- ordered InAs0.75P0.25 in No. 215: r2SCAN+rVV10 energy offset between the first and second valence bands 0.00 eV
- ScZr4Ru5 in No. 123: r²SCAN formation energy -0.73 eV/atom